We ran r²SCAN+SOC on NbWCN (Fdd2) (remark: doubtful: it includes the strain energy of another functional's geometry) and found that its E_f is -0.65 eV atom⁻¹.
When In₃GaTe₄ (P3m1) is calculated with PBE+D3(BJ), the E_f is -0.27 eV atom⁻¹.
We ran SevenNet-0 (machine-learned potential) on HfZr₃S₈ (Amm2) and found that its E_f is -1.39 eV atom⁻¹.
We ran SCAN on MnFeNi₆ (P4/mmm) (remark: doubtful: it includes the strain energy of another functional's geometry) and found that its E_f is -0.19 eV atom⁻¹.
We ran PBE on Co₂HfGe₂ (Pbcm) and found that its E_f is -0.45 eV atom⁻¹.
We ran PBEsol on CdMgTe₂ (P3m1) and found that its E_f is -0.59 eV atom⁻¹.
We ran PBEsol on Ni₄In₃Si₃ (Pm) and found that its E_f is -0.26 eV atom⁻¹.
We ran PET-MAD-S 1.6 (machine-learned potential) on Ca2SnS4 (Ama2) and found that its E_f is -1.57 eV atom⁻¹.
When CoNiSi₄ (C2/m) is calculated with LDA, the E_f is -0.58 eV atom⁻¹.
When LiAlSn2O6 (P4/mmm) is calculated with SevenNet-0 (machine-learned potential), the E_f is -1.27 eV atom⁻¹.
When BaMgSn₂O₆ (P4/mmm) is calculated with PBEsol, the E_f is -1.92 eV atom⁻¹.
When CdZnSeO (I2₁2₁2₁) is calculated with PBEsol, the E_f is -0.87 eV atom⁻¹.